Calculated properties

- LaCuMgSe3 (101) surface in P21/m, no. 11, top layer Se, then Mg: DFT (r2SCAN) surface formation energy 0.7 J m-2
- Nb2Ru (11-20) surface in P-3m1, no. 164, top layer Nb2Ru, then Nb2Ru: DFT (r2SCAN) surface formation energy 2.5 J m-2
- ScAsO4 (011) surface in Cmcm, no. 63, top layer 4 O, then As: DFT (r2SCAN) surface formation energy 0.7 J m-2
- TaVB3 in Cmcm, (131) surface, ending in B over B and VB: DFT (r2SCAN) surface formation energy 2.5 J m-2
- gamma0-Li2ZnSiO4 (10-2) surface, top layer Li, then O: DFT (r2SCAN) surface formation energy 0.9 J m-2
- Sc6S5 in C2/m, (131) surface, ending in Sc6S5 over Sc6S5: DFT (r2SCAN) surface formation energy 0.7 J m-2
- PN2H (001) surface in P212121, no. 19, top layer N, then H: DFT (r2SCAN) surface formation energy 1.5 J m-2
- C14H16CdN2O6S (100) surface in C2/c, no. 15, top layer 2 H, then C2H, H and H: r2SCAN+rVV10 surface formation energy 0.2 J m-2
- C3H4KN3OS3 (101) surface in P-1, no. 2, top layer KH, then 2 O, S, H and KC6H6N5S2: r2SCAN+rVV10 surface formation energy 0.2 J m-2
- beta-AgAlO2 (100) surface, top layer O, then AgAl: DFT (r2SCAN) surface formation energy 1.3 J m-2
- CaPt4Au (100) surface in F-43m, no. 216, top layer a half layer of Ca, then 2 Pt: DFT (r2SCAN) surface formation energy 1.4 J m-2
- Cu2ZnSiTe2Se2 in Fmm2, (100) surface, ending in half a plane of Cu over Se: DFT (r2SCAN) surface formation energy 0.5 J m-2
- ordered TiGe0.75Si0.25 (014) surface in P21/m, no. 11, top layer Ti4Ge3Si, then Ti4Ge3Si: DFT (r2SCAN) surface formation energy 1.2 J m-2
- SrSb2 (001) surface in P21/m, no. 11, top layer Sb, then Sr: r2SCAN+rVV10 surface formation energy 0.7 J m-2
- HoPt2Si (101) surface in Pnma, no. 62, top layer Ho, then Ho and Pt2Si: DFT (r2SCAN) surface formation energy 1.5 J m-2
- Zr4GaN2 (130) surface in Cmcm, no. 63, top layer Ga, then Zr: DFT (r2SCAN) surface formation energy 1.7 J m-2